## CuNi4Y (Cmmm)
DFT-r2SCAN results
log moment slope with log volume: 3.32
hydrostatic bulk modulus: 155 GPa

## C20H28N6O6S2 (P-1)
r²SCAN+rVV10 results
electrons per atom (filled shells, C 2p): 2.8
band centre from the valence band top (filled shells, C 2p): -4.70 eV
electrons per atom (filled shells, H 1s): 0.6
band centre from the valence band top (filled shells, H 1s): -6.43 eV
electrons per atom (filled shells, O 2p): 4.8
band centre from the valence band top (filled shells, O 2p): -3.64 eV

## C12H11N5O (P21)
r²SCAN+rVV10 results
elastic constant (C46): 2.9 GPa

## C10H12CuN2O8S2 (P21/c)
DFT-HSE06 results
calculated band gap: 4.36 eV

## V2BrCl3 (C2/m)
r²SCAN+U+rVV10 results
volume: 22.9 Å³/atom

## InCu2Bi2O4Se2 (I4/mmm)
r²SCAN+rVV10 results
field gradient Vzz (Bi): -27.3 ×10²¹ V/m²
field gradient's asymmetry (Bi): 0.00
quadrupole coupling size (Bi): 278 MHz
highest NQR line (Bi): 46.4 MHz
field gradient Vzz (Cu): 1.89 ×10²¹ V/m²
field gradient's asymmetry (Cu): 0.00

## Ga3IrLa2 (Fmmm)
DFT-r2SCAN results
volume: 23.3 Å³/atom

## Pd2In2O7 (Fd-3m)
DFT-r2SCAN results
field gradient Vzz (In): -9.26 ×10²¹ V/m²
field gradient's asymmetry (In): 0.00
quadrupole coupling size (In): 173 MHz
highest NQR line (In): 28.8 MHz